First-principles data

crystal	space group	case	functional	electron work function [eV]
Mn2Fe5Al (100)	I4/mmm	9.7 Å thick	GGA-PBEsol	4.91
Hf3Rh2CuGaAl2 (010)	Amm2	18.5 Å thick	HISS	4.11